Computed values

HISS gives defect complex of an oxygen vacancy and an added hydrogen atom near the a-La2O3/a-SiO2 heterointerface (a-SiO2 side of interface 1, d = 1.6 Å) (remark: one site in one model; a metastable level in HSE06; the passivant doesn't stay bonded at the defect; its depth differs with its charge; the same calculation in HSE06 missed its lab check) an ε(+1/0) − E_VBM, a-La2O3 of 4.96 eV.
ωB97M-V/SMD//B3LYP-D4 predicts that the second transition state in the aqueous oxidation of the Si-As bond of SiH2(OH)-AsH2 (a cluster model of arsenic-doped silicon) by H2O2 with HCl (3 further explicit waters, etchant at 1 mol/L, its parts already together, multistep oxidation; at this point: H transfer) has a Wiberg bond index of the Si–As bond to the leaving group of 0.95, a q_IAO(central Si) of 0.90 e and a net atomic charge of the leaving As from IAO population analysis of -0.09 e.
r²SCAN gives an O atom (bonded to 1 In, 1 Ga and 1 Zn; 3.99 Å from the defect) at interstitial H (charge +1; as a hydroxyl; nearest metals In at 2.5 Å, Ga at 2.6 Å, In at 2.7 Å, In at 2.7 Å and In at 2.7 Å) in a-InGaZnO (In:Ga:Zn = 3:1:1) (remark: such values missed their lab check; a learned potential made the glass) a ¹⁷O quadrupole coupling constant (C_Q) of 5.19 MHz and an asymmetry ηQ of the quadrupole coupling tensor of 0.35.
r²SCAN gives K migration by the vacancy mechanism in TiSi (Pnma) (on Si's site, paired with a vacancy of Si, axes b < c < a) a Bader charge on K at the saddle point of 0.40 e, a transition-state potassium magnetic moment of 0 Bohr magnetons, a relaxation volume ΔV_rel at the transition state of 11.5 Å^3, a shortest K–Ti separation in the transition-state geometry of 2.36 Å and a shortest K–Si separation in the transition-state geometry of 2.91 Å.
HSE06 ΔSCF on r2SCAN+rVV10 geometries predicts that an F atom (bonded to 2 Hf of the surface; F-surface Hf 2.05 to 2.19 Å) of reacted ClF3 (split into ClF (on O) and 2 × F (on Hf)) on clean (001)-oriented monoclinic HfO2 surface (adsorbate coverage of 0.95 per nm²) (remark: its lab check passed, but had no case like this; the surface is metastable, as it has a lower form; other products may be lower) has a F 1s core-level binding energy (CLBE, from the surface's pre-adsorption vacuum level, aligned to one measured peak) of 691.15 eV.
rev-vdW-DF2 gives OH on S's site in free-standing monolayer GeS (puckered) (remark: such values missed their lab check) a (+1/0) defect level above the top of the valence band of 0.71 eV, a (+1/0) defect level below the bottom of the conduction band of 0.95 eV, a defect level ε(+1/0) with respect to the vacuum level of -4.45 eV, a (0/-1) defect level above the top of the valence band of 1.14 eV, a (0/-1) defect level below the bottom of the conduction band of 0.51 eV and a defect level ε(0/-1) with respect to the vacuum level of -4.01 eV.
r2SCAN ΔSCF on r2SCAN+rVV10 geometries predicts that a surface Ru atom (bonded to 9 Ru, and to 2 C and Mo of the adsorbate; 0.1 Å above the adsorbate-free surface's top heavy atom) beside intact adsorbed Mo(C6H6)2 on adsorbate-free Ru (0001) facet (adsorbate coverage of 0.99 per nm²) (remark: its lab check passed, but had no case like this; partly dissociated, with a bond stretched by over 18%; at best metastable, as a reacted form is lower) has a Ru 3d5/2 BE (vs. EF, one-point calibration to experiment) of 279.77 eV, an EB(Ru 3d5/2) − EB(substrate Ru 3d5/2) of -0.23 eV, an initial-state contribution to the substrate-referenced ruthenium 3d5/2 binding-energy shift of -0.19 eV and a Ru 3d5/2 core-level shift from the substrate line (final-state part only) of -0.04 eV.
r²SCAN gives a Ga atom (bonded to 5 O; to 4 O without the defect; 3.31 Å from the defect) at an O vacancy (charge +2; the missing O was bonded to 2 Ga and 2 Zn; nearest metals Ga at 1.9 Å, Zn at 2.2 Å, Zn at 2.3 Å, Ga at 3.3 Å and Zn at 3.6 Å) in amorphous GaZnO_x (Ga/Zn = 1/1) (remark: such values missed their lab check; a learned potential made the glass; includes a lasting rearrangement of the glass) a ⁷¹Ga quadrupolar coupling constant C_Q of -14.1 MHz and an asymmetry ηQ of the quadrupole coupling tensor of 0.58.
r2SCAN+rVV10 gives the reaction O-H* + In(acac)3 → O-In(acac)2* + Hacac (first ligand exchange) on hydroxylated wurtzite ZnO(0001) (5.6 bridging OH nm⁻²) (lateral cell area of 1.08 nm²) (remark: this method missed its lab check on barriers; a higher saddle may lie on the way; crowded by its periodic images; the polar slab has an unscreened field) a forward reaction barrier from the adsorbed state of 1.00 eV, a transition-state energy relative to the separated reactants of -1.82 eV and a reverse barrier from the adsorbed products of 0.09 eV.
HISS gives interstitial hydrogen near the GeO2/Ge(001) heterointerface (0.1 Å into the Ge from interface 2, bonded to 1 O at charge +1, bonded to 1 O at charge -1) (remark: one site in one model; a metastable level in HSE06; the H stays a proton, with its electrons on the stack's own atoms; the same calculation in HSE06 missed its lab check) an ε(0/-1) − E_VBM, Ge of 0.37 eV.
r2SCAN with HSE06 band edges gives Au on Mg's site in MgZnO2 (Pmc21) (an ordered alloy) (remark: spin-orbit coupling matters here, and is left out; less sure for a partly filled d or f shell; the host's gap may be too narrow; this method missed its lab check) a (+1/0) defect level above the top of the valence band of 1.28 eV, a (+1/0) defect level below the bottom of the conduction band of 2.59 eV, a (0/-1) defect level above the top of the valence band of 2.19 eV and a (0/-1) defect level below the bottom of the conduction band of 1.68 eV.
CCSD(T)//ωB97X-D3(BJ) gives the gas-phase ion-pair formation e⁻ + SnMe2(tBu) → SnMe(tBu)⁺ + CH3⁻ + e⁻ (remark: not checked against measurements) a 0 K thermochemical limit for the reaction of 8.94 eV.